the lead(IV) oxide(001) surface [Pnma] (14.1 Å thin film) was studied in AM05 (remark: doubtful: the cells may differ in a second way, such as a distortion that only some of them made, so their differences needn't come from the stated change), where its electron affinity (EA) equals 7.5 eV.
The Ir(Ge) defect in Ge2N2O [Cm] (on 1 of 12 sublattice sites) was studied in MS-B86bl (remark: doubtful: it includes the strain energy of another functional's geometry), where its substitution energy E_sub equals 5.4 eV.
Within DFT-HSE06, the (11-20) surface of MgZnS2 [P3m1] (9.7 Å film) is found to have a surface energy γ of 0.5 J/m2.
Cu5Pd4 [I4/mmm] was studied in DFT-HSE06 (remark: doubtful: it includes the strain energy of another functional's geometry), where its E_form equals -0.2 eV per atom.
the BHf3Se3(010) surface [P2_1/m] (8.9 Å thin film) was studied in DFT-HSE06, where its electronic density of states near the Fermi level (within about 0.2 eV) equals 0.239 states/eV per atom.
Within LDA+U, Bi substituting for Te in CuAlSTe [Cc] (1 in 8) (remark: doubtful: the moment doesn't fit the electron count, so bands are partly filled on this k-mesh) is found to have a total spin moment ms of the cell of 0.865 μB and a largest local magnetic moment (spin contribution) of 0.214 μB.
A neutral Br vacancy (site 3 of 3) in Sr4BiBr5 [C2/m] (30-atom cell, from the pure elements) was studied in r²SCAN+D4 (remark: doubtful: it includes the strain energy of another functional's geometry), where its formation energy equals 4.6 eV.
Pd substituting for Cd in zinc-blende CdS [F-43m] (1 in 16) was studied in r²SCAN+rVV10, where its total spin moment ms of the cell equals 2 μB and its largest local magnetic moment (spin contribution) equals 0.905 μB.
the In3Ni2(11-20) surface [P-3m1] (6.5 Å thin film) was studied in DFT-HSE06 (remark: doubtful: it includes the strain energy of another functional's geometry), where its surface energy γ equals 1.1 J/m2.
A (0001) film of Fe7Ni2 (t_film ≈ 7 Å, surface ∥ parent {111}_cubic) was studied in HISS, where its net magnetic moment μ equals 2.6 μB/atom.
The neutral Ti(Al) defect (site 1 of 3) in Al4Pt3TiY2 [P-4m2] (30-atom supercell, referenced to the pure elements) was studied in DFT-r2SCAN, where its formation energy equals 0.7 eV.
Within MACE-MPA-0 (machine-learned potential), the W(Mo) defect (site 2 of 3) in C2Ga2Mo3Ti [P3m1] (on 1 of 12 sublattice sites) is found to have a substitution energy E_sub of 0.3 eV.
Cd2K2STe2 [C2/m] was studied in DFT-PBEsol, where its E_form equals -0.8 eV per atom.
Within r²SCAN+D3(BJ), the BaCuSb(11-20) surface [P6_3/mmc] (4.5 Å thin film) is found to have an E_vac − E_VBM of 3.4 eV.
The Al(Co) defect in L12-ordered CoPt3 (on 1 of 8 sublattice sites) was studied in DFT-r2SCAN, where its electronic density of states near the Fermi level (within about 0.4 eV) equals 0.773 states/eV per atom, its spin polarization near the Fermi level equals -16.08 %, its total spin moment ms of the cell equals 19.4 μB and its largest local magnetic moment (spin contribution) equals 2.237 μB.
The Rb(Cs) defect in CsNa2P [Pmmn] (on 1 of 8 sublattice sites) was studied in WC, where its computed largest energy gap near the Fermi level equals 0.289 eV and its computed energy gap between occupied and unoccupied states equals 0.289 eV.